Calculated properties

According to LDA, barium on the cesium site (Ba$_{\mathrm{Cs}}$) in CsCaHF$_2$ (space group P4/mmm) (1 in 8) (remark: doubtful: it includes the strain energy of another functional's geometry) has an energy of substitution of 1.07 eV.

According to vdW-DF-cx, N substituting for S (site 6 of 8) in Mo2VReS8 (space group Cm) (1 in 16) (remark: doubtful: it includes the strain energy of another functional's geometry) has an energy of substitution of 0.55 eV.

According to r²SCAN, antimony on the selenium site (Sb$_{\mathrm{Se}}$) in Zn$_3$Se$_2$Te (space group Imm2) (1 in 10) has an energy of substitution of 2.50 eV.

At the PBEsol level, bismuth on the tantalum site (Bi$_{\mathrm{Ta}}$) in Ta$_2$VO$_6$ (space group P4$_2$/mnm) (1 in 8) (remark: not the ground state) shows an energy of substitution of 4.37 eV.

According to HSE06, nitrogen on the sulfur site (N$_{\mathrm{S}}$) (4-fold site) in Fe$_2$AgS$_3$ (space group Cmce) (1 in 12) (remark: doubtful: the cells may be in different spin or electronic states, so their differences needn't come from the stated change) has an energy of substitution of 1.77 eV.

According to r²SCAN, molybdenum on the niobium site (Mo$_{\mathrm{Nb}}$) (next to 4 Ge, 4 Nb, 4 Ni and 1 Si) in Nb$_2$Ni$_2$GeSi (space group P4mm) (1 in 8) has an energy of substitution of 0.82 eV.

According to PET-OMat-S (machine-learned potential), Pd substituting for Co in MoRu10Co (space group R-3) (1 in 4) has an energy of substitution of 0.05 eV.

According to r²SCAN, B substituting for C (site 1 of 3) in TiHfCN (space group P4mm) (1 in 12) has an energy of substitution of 1.29 eV.

According to rev-vdW-DF2, antimony on the sulfur site (Sb$_{\mathrm{S}}$) (site 3 of 3) in ZrPtS$_3$Se (space group P3m1) (1 in 12) has an energy of substitution of 2.73 eV.

At the r2SCAN+SOC level, germanium on the aluminum site (Ge$_{\mathrm{Al}}$) in B20 PtAl (1 in 16) shows an energy of substitution of 1.72 eV.

According to optB88-vdW, niobium on the hafnium site (Nb$_{\mathrm{Hf}}$) in ScHfTe$_4$ (space group P2/m) (1 in 4) (remark: doubtful: it includes the strain energy of another functional's geometry) has an energy of substitution of 1.29 eV.

At the SevenNet-0 (machine-learned potential) level, gadolinium on the molybdenum site (Gd$_{\mathrm{Mo}}$) in MoP (space group P3m1) (1 in 18) shows an energy of substitution of -0.54 eV.

According to BEEF-vdW, selenium on the phosphorus site (Se$_{\mathrm{P}}$) (site 4 of 7) in Al$_6$BP$_7$ (space group R3m) (1 in 21) (remark: doubtful: it includes the strain energy of another functional's geometry) has an energy of substitution of 0.91 eV.

At the PBEsol level, Rb substituting for K in Fr2KFeF6 (space group Fm-3m) (1 in 4) shows an energy of substitution of 0.21 eV.

At the PBEsol level, a substitutional tin atom (Sn$_{\mathrm{Ni}}$) in hcp Ni (space group P6$_3$/mmc) (1 in 36) shows an energy of substitution of -0.24 eV.

According to HSE06, W substituting for Nb (site 4 of 4) in ZrTaNb4N6 (space group P3m1) (1 in 16) has an energy of substitution of 2.39 eV.

At the PBEsol level, iron on the aluminum site (Fe$_{\mathrm{Al}}$) in beta1-Cu$_3$Al (space group Fm$\bar{3}$m) (1 in 8) (remark: doubtful) shows an energy of substitution of 1.67 eV.

At the LDA level, mercury on the thallium site (Hg$_{\mathrm{Tl}}$) in Na$_2$TlInS$_4$ (space group P2/m) (1 in 4) (remark: doubtful: it includes the strain energy of another functional's geometry) shows an energy of substitution of 0.96 eV.

According to rVV10, tin on the arsenic site (Sn$_{\mathrm{As}}$) in UCu$_2$As$_2$ (space group P$\bar{3}$m1) (1 in 18) (remark: doubtful: it includes the strain energy of another functional's geometry) has an energy of substitution of 1.73 eV.

At the r2SCAN-L level, lead on the molybdenum site (Pb$_{\mathrm{Mo}}$) in TiNbMo$_2$ (space group P4/mmm) (1 in 16) (remark: doubtful: it includes the strain energy of another functional's geometry) shows an energy of substitution of 0.39 eV.

According to MACE-MPA-0 (machine-learned potential), Ni substituting for Ru (next to 6 Ru and 8 Zr) in Zr2Ru3In (space group P4/mmm) (1 in 12) has an energy of substitution of 0.62 eV.

According to r²SCAN, indium on the tin site (In$_{\mathrm{Sn}}$) (site 5 of 5) in ordered SnS$_{1.8}$Se$_{0.2}$ (space group P3m1) (1 in 15) (remark: doubtful: it includes the strain energy of another functional's geometry) has an energy of substitution of 0.74 eV.

According to r²SCAN, ruthenium on the zinc site (Ru$_{\mathrm{Zn}}$) in ZnTa$_2$O$_6$ (space group P4$_2$/mnm) (1 in 4) has an energy of substitution of 2.49 eV.

At the PET-OMat-S (machine-learned potential) level, indium on the tin site (In$_{\mathrm{Sn}}$) in Cu$_2$Sn (space group P4/nmm) (1 in 8) shows an energy of substitution of 0.17 eV.